Simulation summary

hexagonal Nb₆AlSiC₄ (space group P-6m2), neutral vacancy on the niobium sublattice (site 1 of 3), relative to the pure elements, supercell of 48 atoms
functional: DFT-PBE
formation enthalpy: 3.61 eV